Simulation summary

* clean Pt(111) surface, surface Pt atom (bonded to 9 Pt, and to O of the adsorbate; 0.1 Å above the adsorbate-free surface's top heavy atom) beside intact adsorbed HCOOH, 0.94 nm⁻² coverage: r2SCAN ΔSCF on r2SCAN+rVV10 geometries Pt 4f7/2 binding energy (referenced to the Fermi level, calibrated to one measured line) 71.06 eV, EB(Pt 4f7/2) − EB(substrate Pt 4f7/2) 0.00 eV, Pt 4f7/2 XPS shift due to initial-state effects, measured from the substrate's own peak 0.01 eV, final-state term of ΔEB(Pt 4f7/2) relative to the substrate peak -0.01 eV